According to SevenNet-0+D3(BJ) (machine-learned potential), Cs2Na2ZrSe4 (C222) has a lowest q = 0 optical phonon frequency ν_opt (minus sign if imaginary) of 25.18 cm^-1.

According to r2SCAN, ordered CsZnSb0.5P0.5 (Pmmn, orthorhombic) has an energy measured from that of the P-6m2 ordering with an unlike-pair fraction of 0% of -41.80 meV per atom.

At the r2SCAN+D3(BJ) level, C8H28F6N2O4V2 (P-1, triclinic) shows a lowest q = 0 optical phonon frequency ν_opt (minus sign if imaginary) of 43.48 cm^-1.

At the HSE06 level, AuAgK2Te2 (P-6m2, hexagonal) shows a compression modulus of 27 GPa.

According to HSE06+BSE, HfAl2PbO6 (Amm2, orthorhombic) has a ground-state direct-exciton binding energy of 0.601 eV, a lowest optically allowed excitonic transition energy of 4.197 eV, an absorption edge at α = 10 μm⁻¹ of 4.095 eV, a 589 nm reflectivity of 14.05 % and a refractive index at a wavelength of 589 nm of 2.199.

At the LDA level, ordered HfTa3Si0.5Ge1.5 (C2, monoclinic) shows an electronic DOS in a window of about ±0.4 eV centered on the Fermi energy of 0.584 states/eV per atom.

According to rev-vdW-DF2, MoOBr2 (C2/m, monoclinic) (external pressure of 6 GPa) has a cell volume per atom of 19 Å3/atom.

According to MGGAC, ordered CsMg0.5Cd0.5AgS2 (C222, orthorhombic) has a median optical transition energy E_med of 6.736 eV.

According to AK13, GeAs2O7 (P63/m, hexagonal) has a calculated minimum direct band gap of 3.746 eV.

According to r2SCAN, GaNi2Co (P4/mmm, tetragonal) (biaxial ε_∥ = -1%, (001) plane) (remark: without LO-TO splitting) has a highest phonon wavenumber at q = 0 (without LO–TO splitting) of 287 cm^-1.

According to r2SCAN, ordered Cu2Zn0.5Hg0.5SnSe3Te (Cm, monoclinic) has a cell volume per atom of 25 Å3/atom.

At the r2SCAN level, Zn3Sc2Hf (P4/mmm, tetragonal) shows an electronic DOS in a window of about ±0.2 eV centered on the Fermi energy of 0.766 states/eV per atom, an arithmetic mean of the Voigt and Reuss shear moduli of 49.13 GPa, a Hill Young's modulus E_H of 125.6 GPa, an elastic tensor component C11 of 125.5 GPa, an elastic tensor component C12 of 79.41 GPa and an elastic tensor component C13 of 78.70 GPa.

According to r2SCAN+rVV10, CdSnO2 (Pmn21) has a cell volume per atom of 15 Å3/atom.

According to PBEsol, YFe2O (Imma, orthorhombic) has an a of 4.876 angstrom, a unit-cell parameter b of 6.986 angstrom, a lattice constant c of 6.524 angstrom, a calculated density of 6.473 g/cc, an average distance from each atom to its closest neighbor of 1.999 angstrom and a minimum first-shell distance around O of 1.751 angstrom.

According to r2SCANh, In4AlP3Bi2 (I-4m2, tetragonal) has a calculated E_gap of 0.2 eV.

According to HSE06+D3, C2H8BrN (C2/m, monoclinic) has a cell volume per atom of 10 Å3/atom.

At the HSE06 level, Ba2MgMoO6 (Fm-3m) shows an absorption edge at α = 10 μm⁻¹ of 4.221 eV, a 589 nm reflectivity of 14.04 %, a refractive index at a wavelength of 589 nm of 2.198, an imaginary refractive index (589 nm) of 0.000, a refractive index at a wavelength of 193 nm of 1.263 and an imaginary refractive index (193 nm) of 0.748.

According to r2SCAN, AlB2-type HfB2 (P6/mmm) has a lowest q = 0 optical phonon frequency ν_opt (minus sign if imaginary) of 447.5 cm^-1.

According to HSE06, FeMnB8 (P2/m, monoclinic) has an electronic DOS in a window of about ±0.2 eV centered on the Fermi energy of 0.095 states/eV per atom, a degree of spin polarisation around E_F of -41.20 % and a max. atomic spin moment m_s of 0.857 Bohr magnetons.

At the HSE06 level, PdNiK4S4 (C2/m, monoclinic) (biaxial ε_∥ = -3.6%, (001) plane) shows a calculated E_gap of 2.1 eV.

According to PET-OMat-S (machine-learned potential), Pb4P5N3 (R3, rhombohedral) has a compression modulus of 24 GPa.

At the HSE06 level, B2 YSb (remark: doubtful) shows a mean magnitude of the group velocity on the Fermi surface of 4.193 10⁵ m/s.

At the r2SCAN-L level, SiH3Br (Cmc21) shows a calculated E_gap of 5.0 eV.

According to HSE03, MoSrO3 (Imma, orthorhombic) (biaxial ε_∥ = -0.8%, (001) plane) (remark: doubtful) has a calculated E_gap of 0.0 eV.